Calculated properties

formula	symmetry	theory	result
rubidium potassium technetium oxide Rb₂KTcO₄	I4̄, No. 82	r²SCAN	valence-band separation E_v1 − E_v2 2.25 eV
potassium indium arsenide KInAs	C2/m, No. 12	r²SCAN+rVV10 shifted to the HSE06 gap	calculated excess of the optical onset over the energy gap 0.31 eV; direct absorption onset at α = 10 μm⁻¹ 1.97 eV; optical absorption coefficient for vertical transitions at a wavelength of 589 nm 13 per μm; theoretical maximum power conversion efficiency of a 0.5 μm thick solar cell from direct absorption 21.7 %
bismuth indium oxide Bi₃InO₇	C222₁, No. 20	r²SCAN shifted to the HSE06 gap	long-wavelength refractive index 4.80; ε_∞ 23.1; refractive index at 589 nm 2.13; long-wavelength birefringence 4.019; birefringence Δn at 589 nm 1.088; direct absorption onset at α = 1 μm⁻¹ 0.51 eV
Am	Fm3̄m, No. 225	r²SCAN	ε_2^inter(3 eV) 12; ε_2^inter(5 eV) 4.1